Calculated properties

the Wannier-Mott model (on r2SCAN's masses and permittivity) predicts that Zn2GeS4 (I-42m) (remark: by the Wannier-Mott model) has a binding energy E_b of the lowest singlet exciton (G₀W₀ bands) of 0.0951 eV.
r2SCAN+rVV10 gives a (311) slab of MgCr2S4 (magnesium thiochromite) (Fd-3m) (remark: may be polar) a specific surface energy of 1.12 J/m^2.